DFT results

Al2AmCl8 (space group P2/c) by r²SCAN+rVV10 → energy above hull 1 meV/atom, cohesive energy 3.93 eV/atom, density 3.27 g/cm³, formation energy with spin-orbit coupling -2.034 eV/atom
Fr2NbBr5Cl (space group I4mm) by r²SCAN+rVV10 → energy above hull 1 meV/atom, density 5.18 g/cm³, formation energy with spin-orbit coupling -1.641 eV/atom